{"formula": "Pb₂HgMgAs₄", "sg": "#82", "case": "+1% biaxial strain in the (001) plane", "xc": "DFT-r2SCAN", "strain normal to the (001) plane [%]": -1.219}
{"formula": "Pt₆CrSb", "sg": "#123", "xc": "DFT-PBEsol", "net moment [μB per atom]": 0.4}
{"formula": "Ba₂NaO₆At", "sg": "#225", "xc": "DFT-PBEsol", "volume [Å³ per atom]": 15}
{"formula": "C₂₄H₁₈N₆", "sg": "#2", "case": "at 1 GPa", "xc": "HSEsol", "computed band gap [eV]": 0.5}
{"formula": "Cd2Pb3O8", "sg": "C2/m", "xc": "PET-OMat-S (machine-learned potential)", "lowest optical phonon at the zone centre (negative if imaginary) [cm⁻¹]": 67.38}
{"formula": "LaLiCdAs2", "sg": "P3m1", "case": "+0.75% biaxial strain in the (0001) plane", "xc": "DFT-r2SCAN", "computed smallest direct gap [eV]": 1.342}
{"formula": "SnHgPb₂TeSe₃", "sg": "#6", "case": "at 6 GPa", "xc": "SCAN", "computed band gap [eV]": 0.0}
{"formula": "Mn₂Mg₂S₃Se", "sg": "#8", "xc": "DFT-HSE06", "computed band gap [eV]": 3.1}
{"formula": "CoGeO₃ (cobalt metagermanate)", "sg": "#155", "case": "spins ferromagnetic", "xc": "RPA@r2SCAN", "energy of formation [eV per atom]": -1.5}
{"formula": "C₂₈H₁₆N₂", "sg": "#15", "case": "at 6 GPa", "xc": "r2SCAN+D3(BJ)", "computed smallest direct gap [eV]": 1.506}
{"formula": "Ti (titanium)", "sg": "#191", "case": "+2.4% shear strain between [11-20] and [1-100]", "xc": "DFT-r2SCAN", "mean distance to the nearest neighbour [Å]": 2.678, "shortest distance from Ti to its first shell of neighbours [Å]": 2.606, "longest distance from Ti to its first shell of neighbours [Å]": 3.015}
{"formula": "C₄H₁₀N₂O₄", "sg": "#56", "case": "+2% biaxial strain in the (010) plane, other dimensions held", "xc": "HSE06+D3(BJ)", "computed band gap [eV]": 7.0}